r2SCAN predicts that La2Rh2Ag (P2/m) (-2.4% biaxial strain in the (001) plane) (remark: without LO-TO splitting) has a highest-frequency Γ mode without LO–TO splitting of 153 cm^-1.

HSE06 gives BaFScSi (P4/nmm) (remark: without LO-TO splitting) a highest-frequency Γ mode without LO–TO splitting of 320 cm^-1.